Simulation summary

CoSi₂-on-CoSi₂(110) thermal ALD (Co/Si-terminated starting surface, Co₂(CO)₈ pulse then Si₂H₆ pulse) (doses: 10 Pa for 2 s then 100 Pa for 10 s, with 5 s purges) was studied in a mean-field microkinetic model on RPBE//rev-vdW-DF2 (worse than guessing on published processes) (remark: this model missed its lab check; growth from the precursor alone may be false; the model has no sink for the precursor's carbon, so any that stays limits growth; self-limited growth, with solid SiC favoured), where its net Co growth per cycle (100 °C) equals 1.0 atoms/nm² and its net Si growth per cycle (100 °C) equals 2.1 atoms/nm².

thermal ALD of Co on Co(0001) from CoCp(CO)2 and CH₃OH (doses: 10 Pa for 2 s then 100 Pa for 10 s, with 5 s purges) was studied in a mean-field microkinetic model on RPBE//rev-vdW-DF2 (worse than guessing on published processes) (remark: this model missed its lab check; the model has no sink for the precursor's carbon, so any that stays limits growth; saturation is unsure, as dense layers rebuild the surface; no growth of Co, with solid C favoured; that may be false, as this functional puts deposition too far uphill), where its net Co growth per cycle (100 °C) equals 0.0097 atoms/nm², its net Co growth per cycle (200 °C) equals 0.011 atoms/nm², its net Co growth per cycle (300 °C) equals 0.00 atoms/nm² and its net Co growth per cycle (400 °C) equals 0.021 atoms/nm².